{"compound": "ZrO2-ended BaZrO3(001) (cubic perovskite structure) covered by Pt(001)", "method": "r2SCAN+rVV10 with HSE06 band edges", "ΦBn [eV]": 2.41}
{"compound": "Im-3m Na(110) on P63mc MgTe(10-10)", "method": "r2SCAN+rVV10 with HSE06 band edges", "remark": "this method failed a lab check: a barrier's change between two metals on one substrate", "ΦBn [eV]": 0.934, "ΦBp [eV]": 2.18}
{"compound": "Sn/AlGaAs2(110) contact", "method": "r2SCAN with HSE06 band edges", "remark": "this method failed a lab check: a barrier's change between two contacts on one III–V crystal; this method failed a lab check: a barrier's change between two nitrides or other such compounds on Si or Ge", "ΦBn [eV]": 0.956, "ΦBp [eV]": 0.783}
{"compound": "tetragonal V3B2(110) on top of cubic Lu2O3(110)", "method": "r2SCAN+rVV10 with HSE06 band edges", "remark": "this method failed a lab check: a barrier's change between two metals on one substrate", "ΦBn [eV]": 1.33, "ΦBp [eV]": 4.39}
{"compound": "hexagonal Zr3Al3C5(0001) on top of hexagonal ZnO(11-20), fit 3", "method": "r2SCAN+rVV10 with HSE06 band edges", "remark": "this method failed a lab check: a barrier's change between two metals on one substrate", "ΦBn [eV]": -0.0442, "ΦBp [eV]": 2.57}
{"compound": "Ti/In2AsP(001) contact", "method": "r2SCAN with HSE06 band edges", "remark": "this method failed a lab check: a barrier's change between two contacts on one III–V crystal; this method failed a lab check: a barrier's change between two nitrides or other such compounds on Si or Ge", "ΦBn [eV]": -0.0587, "ΦBp [eV]": 0.809}
{"compound": "AlB2-type YbSi2(11-20) on top of trigonal MgI2(0001)", "method": "r2SCAN+rVV10 with HSE06 band edges", "remark": "this method failed a lab check: a barrier's change between two metals on one substrate", "ΦBn [eV]": 0.921, "ΦBp [eV]": 3.22}
{"compound": "tetragonal NbP(103) on top of cubic ZnS(110), fit 2", "method": "r2SCAN+rVV10 with HSE06 band edges", "remark": "this method failed a lab check: a barrier's change between two metals on one substrate", "ΦBn [eV]": 1.60, "ΦBp [eV]": 1.80}
{"compound": "P63/mmc Nb2AlC(0001) on Amm2 BaTiO3(010)", "method": "r2SCAN+rVV10 with HSE06 band edges", "remark": "this method failed a lab check: a barrier's change between two metals on one substrate", "ΦBn [eV]": 0.150, "ΦBp [eV]": 3.36}
{"compound": "Lu on SiGe(110)", "method": "r2SCAN with HSE06 band edges", "ΦBn [eV]": 0.479, "ΦBp [eV]": 0.555}
{"compound": "Rh2Si on ZnSe(110)", "method": "r2SCAN with HSE06 band edges", "remark": "this method failed a lab check: a barrier's change between two contacts on one III–V crystal; this method failed a lab check: a barrier's change between two nitrides or other such compounds on Si or Ge", "ΦBn [eV]": 0.808, "ΦBp [eV]": 1.48}
{"compound": "orthorhombic AuSn4(010) on top of tetragonal CdZnTe2(100) [zincblende (110)]", "method": "r2SCAN+rVV10 with HSE06 band edges", "remark": "this method failed a lab check: a barrier's change between two metals on one substrate", "ΦBn [eV]": 0.862, "ΦBp [eV]": 0.667}
{"compound": "cubic VN(100) on top of rock-salt LiF(100)", "method": "r2SCAN+rVV10 with HSE06 band edges", "remark": "this method failed a lab check: a barrier's change between two metals on one substrate", "ΦBn [eV]": 4.62, "ΦBp [eV]": 7.23}
{"compound": "trigonal SiTe2(0001) on top of cubic ZnS(110), fit 4", "method": "r2SCAN+rVV10 with HSE06 band edges", "remark": "this method failed a lab check: a barrier's change between two metals on one substrate", "ΦBn [eV]": 1.68, "ΦBp [eV]": 1.72}
{"compound": "tetragonal FePt(100) on top of PuBr3-type DyCl3(010)", "method": "r2SCAN+rVV10 with HSE06 band edges", "remark": "this method failed a lab check: a barrier's change between two metals on one substrate; 4f levels left out", "ΦBn [eV]": 0.303, "ΦBp [eV]": 4.48}
{"compound": "rock-salt LaBi(100) on top of 4H-CdBr2(0001) [4H polytype]", "method": "r2SCAN+rVV10 with HSE06 band edges", "remark": "this method failed a lab check: a barrier's change between two metals on one substrate", "ΦBn [eV]": 0.0346, "ΦBp [eV]": 3.85}
{"compound": "fcc Ag(111) on top of rhombohedral YOF(0001)", "method": "r2SCAN+rVV10 with HSE06 band edges", "remark": "this method failed a lab check: a barrier's change between two metals on one substrate", "ΦBn [eV]": 3.08, "ΦBp [eV]": 3.58}
{"compound": "cubic DyH2(111) on top of hexagonal BeO(11-20)", "method": "r2SCAN+rVV10 with HSE06 band edges", "remark": "this method failed a lab check: a barrier's change between two metals on one substrate; 4f levels left out", "ΦBn [eV]": 4.25, "ΦBp [eV]": 5.35}
{"compound": "fcc Ag(111) on top of rhombohedral InF3(01-12), fit 2", "method": "r2SCAN+rVV10 with HSE06 band edges", "remark": "this method failed a lab check: a barrier's change between two metals on one substrate", "ΦBn [eV]": 1.34, "ΦBp [eV]": 5.10}
{"compound": "bcc Ta(100) on top of hexagonal GaN(10-10)", "method": "r2SCAN+rVV10 with HSE06 band edges", "remark": "this method failed a lab check: a barrier's change between two metals on one substrate", "ΦBn [eV]": 0.643, "ΦBp [eV]": 2.56}
{"compound": "hexagonal Ru(0001) on top of rhombohedral Al2O3(0001), fit 3", "method": "r2SCAN+rVV10 with HSE06 band edges", "remark": "this method failed a lab check: a barrier's change between two metals on one substrate", "ΦBn [eV]": 5.31, "ΦBp [eV]": 2.88}
{"compound": "hexagonal YCu5(10-10) on top of orthorhombic MgSiN2(120)", "method": "r2SCAN+rVV10 with HSE06 band edges", "remark": "this method failed a lab check: a barrier's change between two metals on one substrate", "ΦBn [eV]": 2.80, "ΦBp [eV]": 2.78}
{"compound": "Co/ZnS(110) contact", "method": "r2SCAN with HSE06 band edges", "remark": "this method failed a lab check: a barrier's change between two contacts on one III–V crystal; this method failed a lab check: a barrier's change between two nitrides or other such compounds on Si or Ge", "ΦBn [eV]": 1.34, "ΦBp [eV]": 2.02}
{"compound": "V(110) on ZrO2-ended BaZrO3(001) (cubic perovskite structure)", "method": "r2SCAN+rVV10 with HSE06 band edges", "ΦBn [eV]": 0.776}
{"compound": "α-Ga(111) on top of triclinic In4Sn3O12(100)", "method": "r2SCAN+rVV10 with HSE06 band edges", "remark": "this method failed a lab check: a barrier's change between two metals on one substrate", "ΦBn [eV]": -0.604, "ΦBp [eV]": 3.38}
{"compound": "TiSi2(001) [Fddd] on top of orthorhombic SrSnO3(010)", "method": "r2SCAN+rVV10 with HSE06 band edges", "remark": "this method failed a lab check: a barrier's change between two metals on one substrate", "ΦBn [eV]": 0.0391, "ΦBp [eV]": 3.53}
{"compound": "TiSi2(001) [Fddd] on top of tetragonal SnF4(001)", "method": "r2SCAN+rVV10 with HSE06 band edges", "remark": "this method failed a lab check: a barrier's change between two metals on one substrate", "ΦBn [eV]": 0.0831, "ΦBp [eV]": 5.46}
{"compound": "TiO2-ended SrTiO3(001) (cubic perovskite structure) covered by TiAl(101)", "method": "r2SCAN+rVV10 with HSE06 band edges", "ΦBn [eV]": 0.0452}
{"compound": "hexagonal TaB2(10-11) on top of monoclinic Ga2O3(100)", "method": "r2SCAN+rVV10 with HSE06 band edges", "remark": "this method failed a lab check: a barrier's change between two metals on one substrate", "ΦBn [eV]": 0.464, "ΦBp [eV]": 3.70}
{"compound": "Fm-3m Au(111) on Fd-3m La2Hf2O7(110)", "method": "r2SCAN+rVV10 with HSE06 band edges", "remark": "this method failed a lab check: a barrier's change between two metals on one substrate", "ΦBn [eV]": 3.10, "ΦBp [eV]": 2.81}
{"compound": "B2 HoRh(110) on top of cubic BAs(110)", "method": "r2SCAN+rVV10 with HSE06 band edges", "remark": "this method failed a lab check: a barrier's change between two metals on one substrate; 4f levels left out", "ΦBn [eV]": 0.958, "ΦBp [eV]": 0.796}
{"compound": "Be on Si(001)", "experimental value": "Be on Si: Schottky barrier for electrons = 0.75 eV (lightly doped n-type, diode saturation current), Schottky barrier for holes = 0.56 eV (p-type)", "method": "r2SCAN with HSE06 band edges", "ΦBn [eV]": 0.563, "ΦBp [eV]": 0.556}